Simulation summary

Crystal & Symmetry & Case & Theory & Result \\
\hline
Ca3Al3N5 & P-1 & - & GW (G0W0 from r²SCAN) & theoretical band gap 4.3 eV \\
Ga₄SnSb₂Se & I-42m & temperature: 300, grain: 1 & r²SCAN+rVV10 & lattice thermal conductivity in its best direction at 300 K by the Boltzmann equation in r2SCAN 11.70 W/(m K); mean lattice thermal conductivity with one isotope of each element at 300 K by the Boltzmann equation in r2SCAN 11.22 W/(m K); share of the heat-carrying phonons' scattering that is by four-phonon collisions at 300 K by the Boltzmann equation in r2SCAN 12.6 %; free path beyond which half of the heat is carried at 300 K by the Boltzmann equation in r2SCAN 153.6 nm; lattice thermal conductivity along a at 300 K by the Boltzmann equation in r2SCAN 11.70 W/(m K); lattice thermal conductivity along b at 300 K by the Boltzmann equation in r2SCAN 11.70 W/(m K) \\
Ta₁₃W₃ & Amm2 & - & r²SCAN+rVV10 & volume 17 Å³/atom \\
DyMgAl & P-62m & - & DFT (r2SCAN) & energy of formation -0.4 eV/atom \\
MnSb₃ & Im-3 & (110)-oriented surface & DFT (r2SCAN) & work function 4.5 eV \\
Na₂NbF₇ & P-1 & ISPIN = 1 & DFT (r2SCAN) & volume 13 Å³/atom \\
NbW₂Mo₈ & C2/m & - & Meep, on r²SCAN & contrast of the mask's dense lines 89.9 %; mask's difference in best focus between two pitches 13.4 nm \\
MgCdZn₂O₄ & Pc & temperature: 900, bands: hse06, carriers: electrons, doping: 19 & strained cells' stresses (r²SCAN) & longitudinal modulus, as AMSET was given it 179 GPa \\
Sc₃Zn₃N & Fd-3m & - & linear response in r²SCAN & electron-phonon coupling λ 0.27 \\
InRhF₆ & R-3 & - & r²SCAN+U & bulk modulus 40 GPa \\
TaSb₃O₈ & Pc & - & r²SCAN+rVV10 & net moment 0.0 μB/atom \\
SrTeO₄ & Pbcn & - & DFT (r2SCAN) & lattice thermal conductivity along a at 300 K by the Boltzmann equation in r2SCAN 3.26 W/(m K); lattice thermal conductivity along b at 300 K by the Boltzmann equation in r2SCAN 1.80 W/(m K); lattice thermal conductivity along c at 300 K by the Boltzmann equation in r2SCAN 3.95 W/(m K); free path beyond which half of the heat is carried at 300 K by the Boltzmann equation in r2SCAN 21.2 nm; mean lattice thermal conductivity with one isotope of each element at 300 K by the Boltzmann equation in r2SCAN 3.04 W/(m K); share of the heat-carrying phonons' scattering that is by four-phonon collisions at 300 K by the Boltzmann equation in r2SCAN 5.7 % \\